* H-transfer step from adsorbed CH3CHC to the Rh(111) surface, CH3CHC* → CH2CHC* + H*: harmonic transition-state theory on RPBE//rev-vdW-DF2 log10 k_f(200 °C) in s⁻¹ 4.2, log10 k_f(300 °C) in s⁻¹ 5.6, log10 k_f(400 °C) in s⁻¹ 6.7, base-10 logarithm of the per-site reverse rate constant in s⁻¹ at 300 °C and unit coverages 7.7
* the aqueous conversion of [HfF(OH)(H2O)5]²⁺ (distorted pentagonal bipyramidal, singlet) to [HfF(OH)(H2O)4]²⁺ (octahedral, singlet), balanced by liquid water: ωB97M-V/SMD//B3LYP-D4 with no outer waters (remark: not checked against measurements) standard Gibbs energy difference (products − reactants) at 25 °C 13.7 kJ mol⁻¹
* molybdenum interstitial in amorphous WN, relaxed from the largest voids, mean over sites: r2SCAN (remark: not checked against measurements; a learned potential made the glass) solution energy relative to bulk Mo -0.03 eV
* α-cristobalite SiO2(101) with 4.9 single silanols per nm², reaction O-Hf(NEtMe)3* + O → O-HfO(NEtMe)2* + NEtMe (ligand's substitution by a radical; following O-H* + Hf(NEtMe)4 → O-Hf(NEtMe)3* + HNEtMe; the grafted Hf is bonded to one O and one OH of the surface), 1.63 nm² cell: RPBE//r²SCAN+rVV10 (remark: not checked against measurements) E(separated products) − E(separated reactants) -3.55 eV, energy of the separated products relative to the separated reactants, at the best site found -3.45 eV
* amorphous MoO3 slab with a surface OH density of 4.1 per nm², modeling the native oxide on molybdenum, tris(acetylacetonato)ruthenium adsorbed, 1.46 nm² cell: optB88-vdW//r²SCAN+rVV10 (remark: not checked against measurements; an electron probably moves on adsorption; one patch of a glass that a learned potential made; the adsorbed molecule is an ion) adsorption energy for molecular (undissociated) adsorption, negative if favorable -2.00 eV
* bare monoclinic HfO2(001), etch step COF2(g) → COF (on 1 Hf and 1 O) + F (on 2 Hf) (COF2 breaking its C-F bond), 1.06 nm² cell: r²SCAN+rVV10 (remark: not checked against measurements; no saddle was found; the barrier from the intact adsorbed state is unknown; the surface is metastable, as it has a lower form) activation energy from the initial state 0.00 eV
* clean MgO(100) surface, etch step *OH + *OH → *O + H2O(g) (H2O forming from OH and a neighbouring OH; once the site has reacted with 2 HF), 1.41 nm² cell: r²SCAN+rVV10 (remark: the saddle covers only a later part of the step; charges from the smooth valence density) transition-state Bader charge q of the reacting hydrogen atom 0.63 e
* bare Cu(100), Si atom (in SiH2; bonded to 2 H, and to 4 Cu of the surface) of reacted SiH4 (split into SiH2 (on Cu) and 2 × H (on Cu)), coverage 0.99 per nm²: r²SCAN ΔSCF on r²SCAN+rVV10 geometries (remark: its lab check passed, but had no case like this; other products may be lower) Si 2p3/2 core-level binding energy relative to E_F (calibrated against one experimental peak) 100.04 eV
* AlN, Va_{Al}-mediated La_{Al} diffusion, path: the lowest for long-range travel within one plane, charge -3: HSE06 (remark: not checked against measurements) ΔP_min, lowest principal value of the transition-state elastic dipole tensor less the orientational average of the ground-state one (P > 0 for expansion) -8.2 eV, middle eigenvalue of ΔP = P_saddle − ⟨P_ground state⟩, with ⟨ ⟩ the average over orientations (positive for lattice expansion) -4.5 eV, largest principal value of the saddle-point elastic dipole tensor relative to the orientationally averaged ground-state dipole tensor (positive for lattice expansion) 16.9 eV
* gas-phase reaction PH2(CF3) → PH + CHF3: transition-state theory on PBE0-D3(BJ)//ωB97M-V (remark: not checked against measurements; the products need a change of spin) decadic logarithm of k∞ in s⁻¹ at a temperature of 200 °C -19.5, decadic logarithm of k∞ in s⁻¹ at a temperature of 300 °C -13.7, decadic logarithm of k∞ in s⁻¹ at a temperature of 400 °C -9.6
* pair of neutral Na and W atoms in vacuum, lowest electronic state found, head-on collision, by centre-of-mass energy: scalar-relativistic r²SCAN (remark: not checked against measurements; lacks spin-orbit coupling, which matters here) turning-point distance for a collision energy of 1 eV 2.110 Å, turning-point distance for a collision energy of 3 eV 1.891 Å, turning-point distance for a collision energy of 10 eV 1.576 Å, turning-point distance for a collision energy of 30 eV 1.283 Å, turning-point distance for a collision energy of 100 eV 0.989 Å
* hexagonal PbTaSe2 (space group P-6m2, #187), r2SCAN structure: PBEsol + Boltzmann transport with a constant mean free path (remark: not checked against measurements; the lattice has imaginary phonons at 295 K in one or more functionals) three-axis average of the transverse orbital MR at a field-mean free path product of 100 T nm 0.56 %, three-axis average of the transverse orbital MR at a field-mean free path product of 1000 T nm 20 %, ordinary (orbital) longitudinal magnetoresistance averaged over three axes at a field–mean-free-path product of 100 T nm 0.15 %, ordinary (orbital) longitudinal magnetoresistance averaged over three axes at a field–mean-free-path product of 1000 T nm 2.0 %
* defect-free O site near the all-amorphous interface of HfO2 on InGaZn4O7, 1.0 Å into the amorphous HfO2 from interface 1, total charge +1, reaction: O-H → H on another O, sought towards the channel's middle: HSE06 (remark: one path at one site in one model; not checked against measurements) barrier for the forward reaction 0.26 eV, reverse reaction barrier 0.34 eV, reaction energy ΔE_r (E_FS − E_IS) -0.08 eV
* amorphous In-Ga oxide (In:Ga = 3:1), O atom (bonded to 1 In and 2 Ga; 3.83 Å from the defect) at an O vacancy holding two H (charge +2; as one H on metal and a hydroxyl; the missing O was bonded to 3 In; nearest metals In at 1.8 Å, In at 2.2 Å, In at 2.3 Å, In at 3.7 Å and In at 3.7 Å): HSE06 on r²SCAN geometries (remark: such values missed their lab check; a learned potential made the glass) nuclear quadrupole coupling constant C_Q of ¹⁷O 6.01 MHz
* NiSi(010) slab with one As atom substituted at the Si site 3.3 Å below its Ni/Si-terminated surface, axes b < a < c: r²SCAN+rVV10 on rescaled rev-vdW-DF2 geometries (remark: the same calculation in rev-vdW-DF2 missed its lab check on pure metals) substitution energy of As for Si (As referenced to gas-phase AsH3 minus 3/2 H2, Si to solid Si) 0.06 eV, E_segr from a like site at 5.0 Å depth to this site (negative if exothermic) 0.00 eV
* hexagonal La2O3 (space group P-3m1), Cu on La's site, in its lowest form at each charge: r2SCAN (remark: not checked against measurements) relaxation volume for q = -1, E_F at the VBM -4.7 Å3, relaxation volume (charge state -1, electron reservoir at the CBM) -5.0 Å3
* adsorbed NH3 on clean CoSi2(111) with a Si–Co–Si triple layer as the outermost layer, coverage 0.91 per nm², intact: r²SCAN+rVV10 deformation energy of the surface 0.06 eV, adsorbate distortion energy 0.02 eV, interaction energy of adsorbate and substrate frozen in their adsorbed geometries -1.27 eV, nonlocal dispersion component of E_ads -0.16 eV, ΔZPE of adsorption 0.13 eV, highest harmonic ν̃ of the adsorbate 3501 cm⁻¹
* monoclinic Ga2O3, iron-for-gallium substitution, on the Ga site with 6 O neighbours at a mean 2.00 Å, net spin 5 μB at charge 0 and 4 μB at charge -1: r2SCAN (remark: one charge would lose its carrier to a band; this level is far from its measurements; such values missed their lab check) structural relaxation energy of the q = 0 state from the atomic positions of the q = -1 state 0.76 eV, Huang-Rhys parameter for charge state 0, from the relaxed geometry of charge state -1 13, effective mode energy in charge state 0, one-dimensional 0/-1 configuration coordinate 50 meV, effective mode energy in charge state -1, one-dimensional 0/-1 configuration coordinate 39 meV
* tetragonal Ta5Ni4P4 (space group I4/m, #87), r2SCAN structure: r2SCAN G/A (ballistic) across (001) 0.341 ×10¹⁵ S/m², G/A (ballistic) across (100) 0.301 ×10¹⁵ S/m², G/A (ballistic) across (110) 0.301 ×10¹⁵ S/m², G/A (ballistic) across (101) 0.335 ×10¹⁵ S/m², G/A (ballistic) across (111) 0.331 ×10¹⁵ S/m²
* aqueous cleavage of the Si-O bond of Si(CH3)3-OSiH3 (a cluster model of a low-k organosilicate) by water (helped by H2PO4⁻), 3 further explicit waters, etchant at 1 mol/L, direct path with no adduct: LC-ωPBE-D3(BJ)/SMD//B3LYP-D4 (remark: this method missed its lab check) free energy of activation ΔG_act (25 °C, max. rise from reactants or any prior minimum) 126.7 kJ mol⁻¹, base-10 logarithm of the per-bond Eyring rate in s⁻¹ at 25 °C and an etchant concentration of 1 mol L⁻¹ -9.4
* SiHF2-H oxidation at the Si-H bond (oxidant: HO2⁻, solvent: water), 3 further explicit waters, etchant at 1 mol/L, multistep oxidation: ωB97M-V/C-PCM//B3LYP-D4 (remark: this method missed its lab check; in ωB97M-V/SMD it lies below a neighboring minimum, so is no barrier from that side) Gibbs free energy of TS2 (2 H transfers) relative to the separated reactants at 25 °C 0.1 kJ mol⁻¹
* exchange reaction Si(CH3)3(N(CH3)2) (g) + AlCl3 (g) → SiCl(CH3)2(N(CH3)2) (g) + Al(CH3)Cl2 (g): ωB97X-D3(BJ) activation entropy ΔS‡ at 298 K and 1 bar for the singlet pathway from isolated reactants -184.0 J/(mol K), ZPE contribution to ΔH‡ relative to the separated reactants on the singlet surface 5.6 kJ mol⁻¹
* reduced-density amorphous InGaZnO4 (ρ = 5.24 g cm⁻³), O atom (bonded to 2 In, 1 Ga and 1 Zn; 2.85 Å from the defect) at an O vacancy holding one H (charge +1; as H on metal; the missing O was bonded to 2 Ga and 1 Zn; nearest metals Ga at 1.8 Å, Ga at 2.1 Å, Zn at 2.7 Å, In at 3.6 Å and In at 3.9 Å): r2SCAN (remark: not checked against measurements; a learned potential made the glass; without the cell's charged background, about 0.2 eV higher per unit of positive charge; with the core hole its sign may differ) ΔE_B(O 1s, initial state) with respect to the pristine-film O average 0.61 eV, defect-induced initial-state shift in the O 1s binding energy of the same atom 0.03 eV
* cubic Mo (space group Im-3m, #229), in shear on (123) along [11-1], other stresses relaxed: r2SCAN ρv² of the slowest elastic wave under 21% shear strain 23.6 GPa
* gas-phase dissociative electron attachment e⁻ + TaCl2(OEt) → TaCl(OEt) + Cl⁻: B2GP-PLYP-D3(BJ)//ωB97X-D3(BJ) (remark: not checked against measurements; a ground state's spin is unsure) E_th (thermochemical, 0 K) 1.26 eV
* bixbyite In2O3 (space group Ia-3), Ru on In's site, on the 8a site with 6 O neighbours at a mean 2.18 Å: HSE06 (remark: less sure for a partly filled d or f shell; a charge may not be stable; the carriers may be the host's own; the host's gap may be too narrow) charge-state transition level (+3/+2) referenced to the VBM 0.00 eV, charge-state transition level (+3/+2) under the CBM 2.60 eV
* hydrogenated amorphous SiCN with 39 atomic percent hydrogen (simulated as Si36N22C28H54), reaction Si-H + H2S → Si-SH + H2 of one molecule with one Si-H bond, at one 1.49 Å bond picked as typical, with the attacked Si bonded to H at 1.49, N at 1.73, N at 1.78 and C at 1.95 Å, and the leaving H to 1 Si: r²SCAN+rVV10 (remark: this method missed its lab check on reaction energies; the glass is a bond-switching model) reaction energy E_rxn (w.r.t. the isolated molecule and bare glass, by-product outgassed, negative if downhill) -0.08 eV
* Si, substitutional platinum dopant, net spin 0 μB at charge +2 and 1 μB at charge +1: HSE06 total mass-weighted distortion ΔQ (+2/+1) 2.16 amu^½ Å, maximum atomic displacement between charge states +2 and +1 0.11 Å
* aluminum- and silicon-doped Pca2_1 HfO2 with the two dopants on 6.25% and 3.12% of the cation sites respectively and 1.56% of the O sites vacant for charge compensation, stress-free, one quasi-random Hf29Al2SiO63 cell, uniform polarization reversal through the tetragonal structure: r²SCAN+rVV10 (remark: the tetragonal structure is distorted) mean distance moved by the anions relative to the cations 0.409 Å, effective charge per anion over the polarization reversal path -1.93 e
* pair of neutral Ni and Os atoms in vacuum, lowest electronic state found, spin-unrestricted: scalar-relativistic r²SCAN ⟨S²⟩ value at R = 1.4 Å 2.06, ⟨S²⟩ value at R = 1.5 Å 6.02, ⟨S²⟩ value at R = 1.6 Å 6.02, ⟨S²⟩ value at R = 1.8 Å 6.03, ⟨S²⟩ value at R = 2 Å 6.06
* interfacial Fe in the Cu(111)/Si3N4(0001) coincidence interface (beta polymorph of Si3N4), substituting on the most open Cu site, one solute atom per 0.50 nm², matched at 9:1 surface cells, rotated by 0°, Si3N4 strained by -0.3% and -0.3%: r2SCAN (remark: not checked against measurements; an idealized interface, with no sites tried inside the Si3N4) segregation energy ΔE_seg from a bulk Cu substitutional site (negative if bound) 0.06 eV
* dissociative electron attachment to gas-phase Ge2H4 yielding H⁻ and GeH2GeH, parent molecule: digermene: PBE0-D3(BJ)//ωB97X-D3(BJ) (remark: not checked against measurements) E_th (thermochemical, 0 K) 2.12 eV